First-principles data

formula	symmetry	case	method	result
MgZrRhAl	F-43m, no. 216	-	GGA-PBEsol	isotropic shear modulus μ (Hill approximation) 57.92 GPa; VRH-averaged elastic modulus E 151.8 GPa; c11 172.6 GPa; c12 113.8 GPa; c44 90.96 GPa
PbHg2ZnS4	R3m	-	GGA-PBEsol	theoretical bandgap 0.5 eV
SnGe	R-3m, no. 166	at 1 GPa	r²SCAN	unit-cell parameter a 4.306 angstrom; lattice parameter c 21.37 angstrom; density 5.555 g/cc; average nearest-neighbor distance 2.609 angstrom; shortest Sn–X distance (X in the first shell) 2.634 angstrom; d_max from Sn to its first coordination shell 2.739 angstrom
NaSrAlH6	F-43m, no. 216	-	HSE06+BSE	real part of the complex refractive index at 589 nm with excitonic effects 2.160